Computed values

With HSE06-D3(BJ)//r2SCAN+rVV10, we obtain for the reaction O-SiMe(OMe)2* + H2O → O-SiMe(OH)(OMe)* + MeOH (co-reactant's ligand exchange; following O-H* + SiMe(OMe)3 → O-SiMe(OMe)2* + MeOH; the grafted Si is bonded to one O of the surface) on α-cristobalite SiO$_2$(101) surface with 4.9 single silanol groups/nm² (1.63 nm² supercell) (remark: r2SCAN+rVV10 missed its lab check on barriers; a higher saddle may lie on the way) an energy barrier relative to the adsorbed reactants of 1.34 eV, an E$_{TS}$ relative to the separated reactants of 0.63 eV and a reverse energy barrier from the product state before desorption of 1.36 eV.
Calculations on the etch step (*Ge)3GeBr + HCl(g) → (*Ge)2GeBrCl + *GeH (HCl breaking the Ge-Ge back bond) on Ge(111) with a full layer of H, one on each top Ge atom (1.25 nm² surface cell) with HSE06-D3(BJ)//r2SCAN+rVV10 with a ωB97M-V cluster correction (remark: r2SCAN+rVV10 missed its lab check on barriers) yield an activation barrier relative to the adsorbed state of 2.31 eV, a TS energy relative to separated reactants of 2.09 eV and a barrier height for the reverse reaction of 1.51 eV.
Calculations on the etch step (*Si)(*SiH)SiCl2 + HCl(g) → (*Si)SiCl3 + *SiH2 (HCl breaking the Si-Si chain bond; once the site has reacted with 1 HCl) on (110)-oriented silicon in which every top surface atom carries one H atom (1.25 nm² surface cell) with HSE06-D3(BJ)//r2SCAN+rVV10 with a CCSD(T) cluster correction (remark: r2SCAN+rVV10 missed its lab check on barriers) yield an activation barrier relative to the adsorbed reactants of 1.99 eV.
With HSE06-D3(BJ)//r2SCAN+rVV10 with a CCSD(T) cluster correction, we obtain for the etch step (*N)3SiF + HF(g) + H2O(g) → (*N)2SiF2 + *NH + H2O(g) (HF breaking the Si-N back bond, with H2O as the proton's relay) on a-Si$_3$N$_4$ surface at coverages of 4.3 nm⁻² for NH$_2$ and 4.3 nm⁻² for NH (Si center, neighbors before reaction F (1.61 Å), N (1.74 Å), N (1.74 Å) and N (1.75 Å), scission of the 1.74 Å bond, 1.16 nm² cell) (remark: r2SCAN+rVV10 missed its lab check on barriers; a higher saddle may lie on the way; a lower path may exist; its edge-sharing tetrahedra may be unusually reactive; one patch of a glass that a learned potential made; one site of one small amorphous model; the surface is metastable, as it has a lower form) an activation barrier relative to the adsorbed reactants of 2.36 eV.
With rev-vdW-DF2//r2SCAN+rVV10, we obtain for the etch step (*GeH)(*Si)2Si(OH) + H2O(g) + H2O(g) → (*GeH)(*Si)Si(OH)2 + *SiH + H2O(g) (H2O breaking the Si-Si back bond, with a second H2O as the proton's relay) on Si$_{0.5}$Ge$_{0.5}$(100) surface with OH on the Si atom and H on the Ge atom of every dimer, on alternating sides of the dimer row (reactant geometry at Si: r(Si–O) = 1.66, r(Si–Si) = 2.35 and 2.36, r(Si–Ge) = 2.47 Å, scissile bond 2.36 Å, A$_{cell}$ = 1.22 nm²) (remark: r2SCAN+rVV10 missed its lab check on barriers; one random arrangement of the alloy) an activation barrier relative to the adsorbed reactants of 1.76 eV, a barrier height relative to the separated reactants of 0.48 eV and a backward activation energy E$_a$,b (adsorbed products as reference) of 1.63 eV.